DFT results

* 1T-TaS2 (P-3m1): WC density of electronic states g(E) within roughly 0.4 eV on either side of the Fermi level 0.460 states/eV per atom
* CaCd₃ intermetallic (Pm-3m): revPBE (remark: doubtful) average electron speed at the Fermi level 8.043 10⁵ m/s
* Hf2TiS6, neutral Hf-on-Ti antisite in a sheet, 36-atom cell, from the pure elements: revPBE (remark: doubtful: it includes the strain energy of another functional's geometry) formation energy E_f -0.8 eV
* Li2CaSiO4 (I-42m), neutral Ca vacancy, 32-atom cell: HSE06 hybrid DFT calculated largest energy gap near the Fermi level 6.127 eV, calculated HOMO-LUMO gap 0.769 eV, cell spin magnetic moment 2 Bohr magnetons, largest atomic spin magnetic moment 0.372 Bohr magnetons